Simulation summary

B1 MgO, substitutional lead impurity at the magnesium site (Pb_Mg), neutral, 1e20 defects/cm³ / r2SCAN + T-matrix and Boltzmann transport (remark: this method missed its lab check) / mean phonon-defect scattering rate τ⁻¹ at a frequency of 2 THz 15 ns⁻¹ / mean phonon-defect scattering rate τ⁻¹ at a frequency of 3 THz 740 ns⁻¹ / mean phonon-defect scattering rate τ⁻¹ at a frequency of 4 THz 90 ns⁻¹ / mean phonon-defect scattering rate τ⁻¹ at a frequency of 6 THz 68 ns⁻¹ / mean phonon-defect scattering rate τ⁻¹ at a frequency of 8 THz 120 ns⁻¹ / mean phonon-defect scattering rate τ⁻¹ at a frequency of 12 THz 200 ns⁻¹
non-crystalline In–Ga–Zn oxide with [In]:[Ga]:[Zn] = 10:1:1, In atom (bonded to 5 O; 2.72 Å from the defect) at interstitial H (charge -1; as a hydroxyl; nearest metals In at 2.6 Å, Ga at 2.7 Å, In at 2.7 Å, In at 2.7 Å and In at 2.8 Å) / r²SCAN (remark: such values missed their lab check, which had only other elements; a learned potential made the glass; it may ionize in a larger cell; metals trap two of the electrons, and in HSE06 such forms are almost never as stable as charge +1) / C_Q (e²qQ/h) of ¹¹⁵In -221 MHz / asymmetry η_Q of the quadrupole coupling tensor 0.87